## Si(100)-(2×1) with one NH₂ and one H per dimer, all NH₂ on the same side of the dimer row, reaction N-H* + MoO2Cl2 → N-MoO2Cl* + HCl (first ligand exchange), 1.18 nm² cell
transition-state theory on HSE06-D3(BJ)//r²SCAN+rVV10 with a ωB97M-V cluster correction results
remark: r2SCAN+rVV10 missed its lab check on barriers; the products lie above the transition state
log rate (base 10, s⁻¹ per free site) with the gas at 1 Torr as the initial state, at 400 °C: 4.4
log10 of the rate coefficient in s⁻¹ for crossing the barrier out of the adsorbed state at 100 °C: 5.1
log10 of the rate coefficient in s⁻¹ for crossing the barrier out of the adsorbed state at 200 °C: 6.6
log10 of the rate coefficient in s⁻¹ for crossing the barrier out of the adsorbed state at 300 °C: 7.6
log10 of the rate coefficient in s⁻¹ for crossing the barrier out of the adsorbed state at 400 °C: 8.3

## H-terminated Ge(110) except at the reaction site, reaction GeH4(g) → GeH3* + H* (dissociative adsorption) at two bonded surface atoms (bare Ge and bare Ge), 1.36 nm² cell
transition-state theory on rev-vdW-DF2//r²SCAN+rVV10 results
remark: r2SCAN+rVV10 missed its lab check on barriers
log rate (base 10, s⁻¹ per free site) with the gas at 1 Torr as the initial state, at 300 °C: -2.9
log rate (base 10, s⁻¹ per free site) with the gas at 1 Torr as the initial state, at 400 °C: -2.0
log rate (base 10, s⁻¹ per free site) with the gas at 1 Torr as the initial state, at 500 °C: -1.4
log10 of the rate coefficient in s⁻¹ for crossing the barrier out of the adsorbed state at 300 °C: 4.5
log10 of the rate coefficient in s⁻¹ for crossing the barrier out of the adsorbed state at 400 °C: 5.6
log10 of the rate coefficient in s⁻¹ for crossing the barrier out of the adsorbed state at 500 °C: 6.4

## α-cristobalite SiO₂ cut along the (101) plane and hydroxylated to 4.9 Q³ Si–OH groups per nm², etch step (*O)3SiH + HF(g) → (*O)2SiHF + *OH (HF breaking the Si-O back bond), 1.63 nm² cell
transition-state theory on r²SCAN+rVV10 results
remark: this method missed its lab check on barriers
log10 of the rate of passage through the TS in s⁻¹ per free site from the gas-phase reactant at 1 Torr and 250 °C: -4.9
log10 of the rate of passage through the TS in s⁻¹ per free site from the gas-phase reactant at 1 Torr and 600 °C: -1.9
common logarithm of the rate coefficient in s⁻¹ for crossing the barrier from the adsorbed state at 25 °C: -11.5
common logarithm of the rate coefficient in s⁻¹ for crossing the barrier from the adsorbed state at 250 °C: -1.3
common logarithm of the rate coefficient in s⁻¹ for crossing the barrier from the adsorbed state at 600 °C: 4.1

## H-covered (000-1) face of 4H-SiC, reaction H(g) + H* → H2(g) (abstraction by a radical) at a surface C atom, 0.98 nm² cell
transition-state theory on HSE06-D3(BJ)//r²SCAN+rVV10 results
remark: r2SCAN+rVV10 missed its lab check on barriers
log rate (base 10, s⁻¹ per free site) with the gas at 1 Torr as the initial state, at 1100 °C: 5.3
log rate (base 10, s⁻¹ per free site) with the gas at 1 Torr as the initial state, at 1350 °C: 5.4

## chlorine-covered silicon (001)-2×1 surface with a single subsurface phosphorus atom immediately under the reacting site, reaction H(g) + Cl* → HCl(g) (abstraction by a radical) at a surface Si atom, 2.36 nm² cell
transition-state theory on r²SCAN+rVV10 results
remark: this method missed its lab check on barriers
log rate (base 10, s⁻¹ per free site) with the gas at 1 Torr as the initial state, at 400 °C: 4.5
log rate (base 10, s⁻¹ per free site) with the gas at 1 Torr as the initial state, at 600 °C: 4.9
log rate (base 10, s⁻¹ per free site) with the gas at 1 Torr as the initial state, at 800 °C: 5.1
log rate (base 10, s⁻¹ per free site) with the gas at 1 Torr as the initial state, at 1000 °C: 5.3

## fluorinated α-Al2O3(0001), with 15.3 F per nm², ligand transfer F* + BCl3 → Cl* + BFCl2, which hands Cl to a top Al atom (originally bonded to 3 O and 3 F), 1.37 nm² cell
transition-state theory on RPBE//r²SCAN+rVV10 results
remark: r2SCAN+rVV10 missed its lab check on barriers; a surface atom is also pulled from its site
lg(r/s⁻¹) per free surface site at 150 °C, starting from the gas at a pressure of 1 Torr: -33.6
lg(r/s⁻¹) per free surface site at 250 °C, starting from the gas at a pressure of 1 Torr: -26.8
lg(r/s⁻¹) per free surface site at 350 °C, starting from the gas at a pressure of 1 Torr: -22.2

## clean GaN (10-10) facet, reaction N2H4(g) → NH2* + NH2* (dissociative adsorption; NH2 goes to the Ga atom and NH2 to the N atom) at two top atoms that surface each other across a trough (bare Ga and bare N), 1.32 nm² cell
transition-state theory on rev-vdW-DF2//r²SCAN+rVV10 results
remark: r2SCAN+rVV10 missed its lab check on barriers
log rate (base 10, s⁻¹ per free site) with the gas at 1 Torr as the initial state, at 700 °C: 0.5
log rate (base 10, s⁻¹ per free site) with the gas at 1 Torr as the initial state, at 900 °C: 0.9
log rate (base 10, s⁻¹ per free site) with the gas at 1 Torr as the initial state, at 1100 °C: 1.2
log10 of the rate coefficient in s⁻¹ for crossing the barrier out of the adsorbed state at 700 °C: 2.9
log10 of the rate coefficient in s⁻¹ for crossing the barrier out of the adsorbed state at 900 °C: 4.9
log10 of the rate coefficient in s⁻¹ for crossing the barrier out of the adsorbed state at 1100 °C: 6.4

## clean (110) InP, reaction H2S(g) → SH* + H* (dissociative adsorption; SH goes to the In atom and H to the P atom) at two bonded surface atoms (bare In and bare P), 1.47 nm² cell
transition-state theory on RPBE//r²SCAN+rVV10 results
remark: r2SCAN+rVV10 missed its lab check on barriers
lg(r/s⁻¹) per vacant site for reaction from the gas phase at 400 °C and 1 Torr: -0.9
lg(r/s⁻¹) per vacant site for reaction from the gas phase at 550 °C and 1 Torr: -0.2
lg(r/s⁻¹) per vacant site for reaction from the gas phase at 700 °C and 1 Torr: 0.3
common logarithm of the rate coefficient in s⁻¹ for reaction from the adsorbed state at T = 400 °C: 7.7
common logarithm of the rate coefficient in s⁻¹ for reaction from the adsorbed state at T = 550 °C: 8.7
common logarithm of the rate coefficient in s⁻¹ for reaction from the adsorbed state at T = 700 °C: 9.4

## clean Si(001)-2x1, reaction SiH3Cl(g) → SiH2Cl* + H* (dissociative adsorption) at the two atoms of one dimer (bare Ge and bare Ge), 2.36 nm² cell
transition-state theory on RPBE//r²SCAN+rVV10 results
remark: r2SCAN+rVV10 missed its lab check on barriers
log rate (base 10, s⁻¹ per free site) with the gas at 1 Torr as the initial state, at 400 °C: -3.2
log rate (base 10, s⁻¹ per free site) with the gas at 1 Torr as the initial state, at 600 °C: -2.0
log rate (base 10, s⁻¹ per free site) with the gas at 1 Torr as the initial state, at 800 °C: -1.2
log rate (base 10, s⁻¹ per free site) with the gas at 1 Torr as the initial state, at 1000 °C: -0.6

## β-Si₃N₄(0001) with 6.0 × 10¹⁴ NH₂/cm² and 6.0 × 10¹⁴ NH/cm², etch step (*N)2(*NH)Si(OCH3) + H2O(g) → (*N)2Si(OCH3)(OH)···*NH2 (H2O adding across the Si-N back bond (to *NH)), 1.50 nm² cell
transition-state theory on RPBE//r²SCAN+rVV10 results
remark: r2SCAN+rVV10 missed its lab check on barriers
log10 of the rate of passage through the TS in s⁻¹ per free site from the gas-phase reactant at 1 Torr and 25 °C: -34.0
log10 of the rate of passage through the TS in s⁻¹ per free site from the gas-phase reactant at 1 Torr and 250 °C: -18.8
log10 of the rate of passage through the TS in s⁻¹ per free site from the gas-phase reactant at 1 Torr and 600 °C: -10.6

## amorphous InGaZnO₄ with 6.9×10¹⁴ OH/cm², reaction O-ZnEt* + H2O → O-Zn(OH)* + C2H6 (co-reactant's ligand exchange; following O-H* + ZnEt2 → O-ZnEt* + C2H6; the grafted Zn is bonded to two O of the surface), 1.16 nm² cell
transition-state theory on ωB97M-V//r²SCAN+rVV10 results
remark: r2SCAN+rVV10 missed its lab check on barriers; one patch of a glass that a learned potential made; the barrier may be largely the molecule's release from another site
log rate (base 10, s⁻¹ per free site) with the gas at 1 Torr as the initial state, at 200 °C: -4.4
log rate (base 10, s⁻¹ per free site) with the gas at 1 Torr as the initial state, at 300 °C: -3.6
log rate (base 10, s⁻¹ per free site) with the gas at 1 Torr as the initial state, at 400 °C: -3.0
log10 of the rate coefficient in s⁻¹ for crossing the barrier out of the adsorbed state at 100 °C: -5.7
log10 of the rate coefficient in s⁻¹ for crossing the barrier out of the adsorbed state at 200 °C: -2.0
log10 of the rate coefficient in s⁻¹ for crossing the barrier out of the adsorbed state at 300 °C: 0.4

## bare wurtzite ZnO(10-10), ligand transfer O* + CCl4 → O-CCl3* + Cl*, which hands Cl to a top Zn atom (originally bonded to 3 O), 1.34 nm² cell
transition-state theory on RPBE//r²SCAN+rVV10 results
remark: not checked against measurements
lg(r/s⁻¹) per free surface site at 150 °C, starting from the gas at a pressure of 1 Torr: -9.8
lg(r/s⁻¹) per free surface site at 250 °C, starting from the gas at a pressure of 1 Torr: -7.5
lg(r/s⁻¹) per free surface site at 350 °C, starting from the gas at a pressure of 1 Torr: -5.9

## β-phase ZrF₄(100), ligand transfer F* + TiCl4 → Cl* + TiFCl3, which hands Cl to a top Zr atom (originally bonded to 6 F), 1.54 nm² cell
transition-state theory on rev-vdW-DF2//r²SCAN+rVV10 results
remark: r2SCAN+rVV10 missed its lab check on barriers; a higher saddle may lie on the way; a lower path may exist; the products lie above the transition state; the saddle may be that of another motion
lg(r/s⁻¹) per free surface site at 150 °C, starting from the gas at a pressure of 1 Torr: 1.1
lg(r/s⁻¹) per free surface site at 250 °C, starting from the gas at a pressure of 1 Torr: 0.9
lg(r/s⁻¹) per free surface site at 350 °C, starting from the gas at a pressure of 1 Torr: 0.8
log10 of the unimolecular rate constant in s⁻¹ at 150 °C, adsorbed state to transition state: 8.6
log10 of the unimolecular rate constant in s⁻¹ at 250 °C, adsorbed state to transition state: 9.4
log10 of the unimolecular rate constant in s⁻¹ at 350 °C, adsorbed state to transition state: 10.0

## clean 2×1-reconstructed Si(001) surface with one As atom at the nearest like surface site to which the reaction site is not bonded, reaction SiH4(g) → SiH3* + H* (dissociative adsorption) at the two atoms of one dimer (bare Si and bare Si), 2.36 nm² cell
transition-state theory on rev-vdW-DF2//r²SCAN+rVV10 results
remark: r2SCAN+rVV10 missed its lab check on barriers
log rate (base 10, s⁻¹ per free site) with the gas at 1 Torr as the initial state, at 400 °C: 2.5
log rate (base 10, s⁻¹ per free site) with the gas at 1 Torr as the initial state, at 600 °C: 2.6
log rate (base 10, s⁻¹ per free site) with the gas at 1 Torr as the initial state, at 800 °C: 2.7
log rate (base 10, s⁻¹ per free site) with the gas at 1 Torr as the initial state, at 1000 °C: 2.9
log10 of the rate coefficient in s⁻¹ for crossing the barrier out of the adsorbed state at 400 °C: 9.4
log10 of the rate coefficient in s⁻¹ for crossing the barrier out of the adsorbed state at 600 °C: 10.0

## α phase of the clean GaAs(001)-c(4×4) surface, reaction PH3(g) → PH2* + H* (dissociative adsorption; PH2 goes to the Ga atom and H to the As atom) at the two atoms of one dimer (bare Ga and bare As), the dimer is the middle one of its block, 1.28 nm² cell
transition-state theory on r²SCAN+rVV10 results
remark: this method missed its lab check on barriers
log rate (base 10, s⁻¹ per free site) with the gas at 1 Torr as the initial state, at 400 °C: -1.7
log rate (base 10, s⁻¹ per free site) with the gas at 1 Torr as the initial state, at 550 °C: -0.8
log rate (base 10, s⁻¹ per free site) with the gas at 1 Torr as the initial state, at 700 °C: -0.3
log10 of the rate coefficient in s⁻¹ for crossing the barrier out of the adsorbed state at 400 °C: 3.0
log10 of the rate coefficient in s⁻¹ for crossing the barrier out of the adsorbed state at 550 °C: 4.7
log10 of the rate coefficient in s⁻¹ for crossing the barrier out of the adsorbed state at 700 °C: 5.9

## otherwise H-covered diamond(111), reaction C2H2(g) → C2H2* (addition to dangling bonds; one C atom bonds to each site) at two neighbouring top atoms (bare C and bare C), 0.88 nm² cell
transition-state theory on RPBE//r²SCAN+rVV10 results
remark: r2SCAN+rVV10 missed its lab check on barriers; a spin crossing wasn't calculated; a structure isn't fully relaxed; its electronic state is in doubt
log rate (base 10, s⁻¹ per free site) with the gas at 1 Torr as the initial state, at 700 °C: 1.6
log rate (base 10, s⁻¹ per free site) with the gas at 1 Torr as the initial state, at 900 °C: 2.0
log rate (base 10, s⁻¹ per free site) with the gas at 1 Torr as the initial state, at 1100 °C: 2.3